Task: estimate the r²SCAN+U result for MgO<sub>12</sub>Si<sub>4</sub>Ti<sub>2</sub> (No. 1).
Answer: NN Si–O separation 1.57 Å, NN Ti–O separation 1.87 Å and NN Mg–O separation 2.07 Å

Q: What does r2SCAN give for CuKS<sub>3</sub>Ti (No. 11)?
A: The formation energy from the elements is -1.31 eV per atom.